DFT results

Cl3Ge2N3Zn2 (R3, No. 146); DFT (PBEsol); mean electron mass 0.22 m_e
As4Cl4P2Pb3 (P3m1, No. 156), 2 GPa; rev-vdW-DF2; change in volume -7.581 %
AuO7RuV2 (C2, No. 5); optB88-vdW; theoretical band gap 0.00 eV
WMoS3Se (P3m1), -1% biaxial strain in the (0001) plane; PBE+D3(BJ); volume 17.6 Å³/atom
HfS4Sn (R-3m, No. 166); DFT (PBEsol); density of states within about 0.2 eV of the Fermi level 0.513 states/eV per atom
vanadium nitride (P6_3/mmc, No. 194), +1.5% (0001) biaxial strain, out-of-plane dimension fixed; DFT (PBE); mean distance to the nearest neighbour 2.083 Å; shortest distance from V to its first shell of neighbours 2.079 Å; longest distance from V to its first shell of neighbours 2.093 Å
Pt3S5Se, nanosheet, in-plane strain: +1.5%, biaxial; rSCAN; energy relative to the unstrained cell 5.755 meV/atom; mean in-plane stress, positive in tension 1.706 N/m
Al5AsP4 (Imm2, No. 44); GFN1-xTB (tight binding); lowest optical phonon at the zone centre (negative if imaginary) 75.14 cm⁻¹
Ga3AlB2N6 (Cm); DFT (PBEsol); theoretical band gap 2.76 eV
CaO8Sc2Si2 (P-3c1, No. 165), (0001)-plane biaxial strain: -1.6%; DFT (PBE); strain normal to the (0001) plane 1.714 %
PbCO4 (I41md); MACE-MPA-0 (machine-learned potential); volume 17.9 Å³/atom
η-Cu2In (P63/mmc); r2SCAN meta-GGA; energy of formation 0.06 eV/atom; vs experiment: formation enthalpy = -24 kJ/mol, or -0.0829 eV/atom (η)